Simulation summary

At the rev-vdW-DF2 level, the reaction Rh(MeCp)* → Rh* + (MeCp)* on Rh(111) (remark: this method missed its lab check; DFT didn't follow the whole path) shows an activation barrier from the adsorbed reactant of 0.97 eV.